Calculated properties

Compound & Case & Method & Remark & Polycrystalline bulk modulus in the Hill approximation [GPa] & Hill shear modulus, G_H [GPa] \\
\hline
polar orthorhombic (Pca21) HfO2 with Y on 6.25% of the cation sites, Ce on 3.12% of the cation sites and compensating vacancies on 1.56% of the O sites & stress-free, one quasi-random Hf29Y2CeO63 cell & LDA & not checked against measurements & 229 & 107 \\